interstitial C at the asymmetric 35.4° grain boundary (1 -4 1)/(-11 -4 5) (Σ27) in bcc Mo, site ranked 50 of 67 from the most stable by a learned potential, 0.79 solute atoms per nm² | r2SCAN | minimum C-Mo distance 1.97 Å | C solute Bader net charge -1.55 e | V_Vor of solute C 9.3 Å3